Calculated properties

ilmenite-type ZnSnO3 | AFQMC on cohesion (with the RPA's size correction) | cohesive energy from auxiliary-field quantum Monte Carlo: 4.39 eV/atom | proportion of the cohesion energy arising from correlation effects: 45 %
ZnBeWMoN4 in R3m | r2SCAN | V/N: 9.4 Å³/atom